Calculated properties

According to ωB97M-V//ωB97X-D3(BJ), gaseous RhCl2(NH2) (name: amidodichlororhodium) (remark: not checked against measurements; a ground state's spin is unsure) has a vertical ionization energy of 9.35 eV, an adiabatic ionization energy (AIE) of 9.27 eV, an EA_vert of 2.19 eV and an adiabatic electron affinity of 3.28 eV.

At the r2SCAN + transition-state theory level, oxygen vacancy in amorphous mixed Ga–Zn oxide, metal ratio Ga:Zn = 2:1 (simulation cell of 168 atoms, sample ID 8) (remark: a learned potential made the glass; not checked against measurements; corrected for the glass's own relaxation) shows a log₁₀(D / cm² s⁻¹) in charge state +2 at 100 °C of -21.5, a log₁₀(D / cm² s⁻¹) in charge state +2 at 200 °C of -17.4, a log₁₀(D / cm² s⁻¹) in charge state +2 at 300 °C of -14.8 and a log₁₀(D / cm² s⁻¹) in charge state +2 at 400 °C of -13.0.

At the LAK on r2SCAN geometries level, an O atom (bonded to 2 In and 1 Ga; 3.49 Å from the defect) at interstitial H (charge -1; as H on metal; nearest metals Ga at 1.5 Å, Ga at 2.8 Å, Ga at 3.1 Å, Ga at 3.3 Å and In at 3.4 Å) in indium gallium oxide (amorphous, 1 In per 5 Ga) (remark: such values missed their lab check; a learned potential made the glass; usually not the lowest form at this charge) shows a ¹⁷O quadrupole coupling C_Q (eQV_zz/h) of 3.06 MHz.

According to ωB97M-V without VV10//ωB97X-D3(BJ), gaseous BH2(NCO) (name: (isocyanato)borane) (remark: not checked against measurements) has a static electronic polarizability (αxx + αyy + αzz)/3 of 5.62 Å^3.

According to transition-state theory on RPBE//r2SCAN+rVV10, the etch step *WF4 + *F → WF5(g) (the W is an adatom, and takes F from the terrace) on W(110) with 8.0 F per nm² on its terrace (1.13 nm² cell) (remark: not checked against measurements; a higher saddle may lie on the way; the products lie above the transition state) has a base-10 logarithm of the rate constant over the barrier, in s⁻¹, at 25 °C of -1.0, a base-10 logarithm of the rate constant over the barrier, in s⁻¹, at 250 °C of 4.8 and a base-10 logarithm of the rate constant over the barrier, in s⁻¹, at 600 °C of 7.9.

At the scalar-relativistic r2SCAN level, an isolated system of one neutral phosphorus atom and one neutral mercury atom (positive sign corresponds to δ+ on Hg, lowest electronic state obtained) shows a μ(R = 2 Å) of 2.78 D, a μ(R = 2.2 Å) of 0.15 D, a μ(R = 2.4 Å) of 0.28 D and a μ(R = 2.6 Å) of 0.36 D.

According to DD-PBE0 on HSE06 geometries, the V_{O} defect in sinoite (Si2N2O) (charge -1, spin 1/2, about C1 symmetry, nucleus: Si with 3 N at 1.79 to 1.84 Å and 1 Si at 2.38 Å, with the most spin) (remark: the isotropic part lacks core polarization) has an isotropic hyperfine constant a(²⁹Si) of 17.1 MHz and a silicon-29 dipolar hyperfine coupling constant (A∥ − A_iso)/2 of -19.4 MHz.

At the transition-state theory on r2SCAN+rVV10 level, the etch step *Hf + *OH + HCl(g) → *Hf-Cl + H2O(g) (HCl turning OH into H2O) on aminated monoclinic HfO2(001) with 3.8 nm⁻² of bridging NH2 and 3.8 nm⁻² of bridging OH (surface unit cell of 1.06 nm²) (remark: not checked against measurements; the products lie above the transition state; the surface is metastable, as it has a lower form) shows a log10 of the rate per vacant site in s⁻¹ for barrier crossing from the gas phase, 1 Torr and 250 °C of 4.8, a log10 of the rate per vacant site in s⁻¹ for barrier crossing from the gas phase, 1 Torr and 600 °C of 4.0, a log10 of the first-order rate constant in s⁻¹ for reaction of the adsorbed reactant at 25 °C of 11.5, a log10 of the first-order rate constant in s⁻¹ for reaction of the adsorbed reactant at 250 °C of 11.7 and a log10 of the first-order rate constant in s⁻¹ for reaction of the adsorbed reactant at 600 °C of 11.7.

At the HSE06 ΔSCF on r2SCAN+rVV10 geometries level, a C atom (in C2H5S; bonded to 2 H, C and S) of the adsorbed product of the step OH* + EtSH → SEt* + H2O on hydroxyl-terminated wurtzite ZnO(0001) with bridging OH at a surface density of 5.6 nm⁻² (adsorbed at a surface density of 0.92 × 10¹⁴ per cm²) (remark: its lab check passed, but had no case like this; the slab has an unscreened polarization field; the slab's own field lowers the top's lines by roughly 0.2 eV against the substrate's; the product may have lower forms) shows an EB(C 1s) (adsorbate-free surface E_vac = 0, calibrated to one experimental line) of 288.92 eV.

According to r2SCAN+rVV10, an O vacancy near the o-Hf0.5Zr0.5O2(100)/a-SiO2 interface (1.8 Å into the amorphous SiO2 from interface 1, total charge 0, reaction: Si-Si + a free H atom → Si• + H-Si, or a bridge of H) (remark: one path at one site in one model; an end point may not be fully relaxed; may include a change elsewhere in the stack; more than one step, with one saddle converged; not checked against measurements) has an energy of the transition state relative to the neutral site alone and a free H atom of -0.10 eV.

According to PBEsol, a random distribution of interstitial hydrogen in CoSi2 (No. 225) (N_defects/N_sites = 2.9/100) has a crystallographic density Dx of 5.07 g/cm^3 and a (V − V_perfect)/V_perfect at equal number of lattice sites (uncertainty ≥ 0.5 pp) of 0.4 %.

According to B2GP-PLYP-D3(BJ)//ωB97X-D3(BJ), the ionizing electron–Co(SiH3)(CO)3 collision producing Co(SiH3)(CO)2 + CO⁺ + 2e in the gas phase (remark: not checked against measurements; the double hybrid and the other functionals disagree; a ground state's spin is unsure) has a 0 K thermochemical threshold energy of 17.45 eV.